Simulation summary

Formula & Symmetry & System & Theory & Remark & Result & experimental value \\
\hline
SnGe & R$\bar{3}$m, #166 & - & r2SCAN meta-GGA & - & density of states N(E) averaged over approximately E$_{F}$ ± 0.2 eV 0.154 states/eV per atom; average electron speed at the Fermi level 4.894 10⁵ m/s & - \\
bcc indium(1 1 0) surface & - & 16.2 Å slab & DFT (PBEsol) & - & density of states N(E) averaged over approximately E$_{F}$ ± 0.2 eV 0.556 states/eV per atom & - \\
HfZrCN(11$\bar{2}$0) surface & R3m, #160 & 6.5 Å slab & rev-vdW-DF2 & - & density of states N(E) averaged over approximately E$_{F}$ ± 0.2 eV 0.481 states/eV per atom & - \\
Ti$_{2}$PdZn(1 1 0) surface & P4mm, #99 & 6.8 Å slab & DFT (PBE) & - & density of states N(E) averaged over approximately E$_{F}$ ± 0.2 eV 1.099 states/eV per atom & - \\
Ta$_{2}$VC$_{3}$ & Immm, #71 & - & optB88-vdW & - & density of states N(E) averaged over approximately E$_{F}$ ± 0.2 eV 0.436 states/eV per atom & - \\
NbC (niobium carbide) & - & (001)-oriented film, with a thickness of about 11 Å & DFT (PBEsol) & - & density of states N(E) averaged over approximately E$_{F}$ ± 0.2 eV 0.374 states/eV per atom & - \\
CuS & Cmcm & (001) surface, 21.1 Å film & DFT (PBE) & - & density of states N(E) averaged over approximately E$_{F}$ ± 0.2 eV 0.224 states/eV per atom & - \\
VNbS$_{4}$ & Pm, #6 & 2D form, 2 ML & PBE+D3(BJ) & - & density of states N(E) averaged over approximately E$_{F}$ ± 0.2 eV 0.507 states/eV per atom; spin polarisation in the vicinity of the Fermi level -27.53 %; max. atomic spin moment m$_{s}$ 0.962 μ_B & - \\
Ti$_{2}$CTe$_{2}$ & I4/mmm, #139 & 2D form, 2 ML & r²SCAN+rVV10 & - & density of states N(E) averaged over approximately E$_{F}$ ± 0.2 eV 0.673 states/eV per atom & - \\
TiNbO$_{4}$(1 0 0) surface & P$\bar{4}$2$_{1}$m, #113 & 4.7 Å slab & DFT-LDA & - & density of states N(E) averaged over approximately E$_{F}$ ± 0.2 eV 0.591 states/eV per atom & - \\
NiS (nickel(II) sulfide) & Fm$\bar{3}$m, #225 & (0 0 1) surface, 9.3 Å slab & DFT (PBE) & - & density of states N(E) averaged over approximately E$_{F}$ ± 0.2 eV 0.913 states/eV per atom & - \\
FeCo$_{2}$ & - & (0001)-oriented film, roughly 12 Å in thickness, a {111} face of the cubic parent, outermost cobalt substituted with palladium & PW91 & - & density of states N(E) averaged over approximately E$_{F}$ ± 0.2 eV 0.798 states/eV per atom; spin polarisation in the vicinity of the Fermi level -55.01 %; max. atomic spin moment m$_{s}$ 2.693 μ_B & - \\
beta-iron monoboride(0 0 1) surface & - & 8.0 Å slab & DFT (PBEsol) & - & density of states N(E) averaged over approximately E$_{F}$ ± 0.2 eV 0.678 states/eV per atom; spin polarisation in the vicinity of the Fermi level -37.46 %; max. atomic spin moment m$_{s}$ 1.978 μ_B & - \\
Re$_{3}$Ni & - & (0001)-oriented film, with a thickness of about 9 Å & DFT (PBE) & - & density of states N(E) averaged over approximately E$_{F}$ ± 0.2 eV 0.622 states/eV per atom & - \\
FePd (iron palladium) & R$\bar{3}$m, #166 & - & DFT-LDA & - & density of states N(E) averaged over approximately E$_{F}$ ± 0.2 eV 0.853 states/eV per atom; average electron speed at the Fermi level 3.876 10⁵ m/s; spin polarisation in the vicinity of the Fermi level -68.21 %; max. atomic spin moment m$_{s}$ 2.822 μ_B & FePd (CuAu type, P4/mmm): ordered moment = 2.9 μB (for Fe, ordered state) \\
FeBC(10$\bar{1}$0) surface & P6$_{3}$mc, #186 & 4.7 Å slab & DFT (PBEsol) & doubtful: the cells may differ in a second way, such as a distortion that only some of them made, so their differences needn't come from the stated change & density of states N(E) averaged over approximately E$_{F}$ ± 0.2 eV 0.509 states/eV per atom; spin polarisation in the vicinity of the Fermi level -33.41 %; max. atomic spin moment m$_{s}$ 2.449 μ_B & - \\
HfVSi4 & Amm2 & (010) surface, 3.6 Å film & vdW-DF-C09 & - & density of states N(E) averaged over approximately E$_{F}$ ± 0.2 eV 1.253 states/eV per atom & - \\
Si$_{2}$CGe(11$\bar{2}$0) surface & P3m1, #156 & 3.4 Å slab & DFT (PBEsol) & - & density of states N(E) averaged over approximately E$_{F}$ ± 0.2 eV 0.108 states/eV per atom & - \\
Ni$_{2}$MnGa(1 0 0) surface & I4/mmm, #139 & 7.5 Å slab & DFT (PBEsol) & - & density of states N(E) averaged over approximately E$_{F}$ ± 0.2 eV 0.744 states/eV per atom; spin polarisation in the vicinity of the Fermi level -8.74 %; max. atomic spin moment m$_{s}$ 3.649 μ_B & - \\
CoNiSi$_{2}$(0 1 0) surface & Pmn2$_{1}$, #31 & 15.6 Å slab & DFT (PBE) & - & density of states N(E) averaged over approximately E$_{F}$ ± 0.2 eV 0.581 states/eV per atom & - \\
WTi$_{3}$C$_{4}$ & R$\bar{3}$m, #166 & - & r²SCAN+SOC & - & density of states N(E) averaged over approximately E$_{F}$ ± 0.2 eV 0.246 states/eV per atom & - \\
Be$_{2}$GaTi$_{3}$(10$\bar{1}$0) surface & P$\bar{3}$m1, #164 & 3.7 Å slab & DFT (PBEsol) & - & density of states N(E) averaged over approximately E$_{F}$ ± 0.2 eV 1.215 states/eV per atom & - \\
MgPb & Pmma & (100) surface, 8.0 Å film & DFT (PBE) & doubtful: the k-mesh, or the interpolation on it, may be too coarse & density of states N(E) averaged over approximately E$_{F}$ ± 0.2 eV 0.633 states/eV per atom & - \\
Fe$_{2}$Co & - & (001)-oriented film, around 12 Å thick, {110} surface in the parent cubic setting & PW91 & - & density of states N(E) averaged over approximately E$_{F}$ ± 0.2 eV 0.794 states/eV per atom; spin polarisation in the vicinity of the Fermi level -51.56 %; max. atomic spin moment m$_{s}$ 2.704 μ_B & - \\